1. MnP-type FeAs (Pnma): r2SCAN+rVV10 net spin moment 0.00 Bohr magnetons per atom
2. monoclinic HfTiB₂ (No. 11), +1% (001) biaxial strain: DFT-PBEsol D(E) averaged from about 0.2 eV below to about 0.2 eV above E_F 0.523 states/eV per atom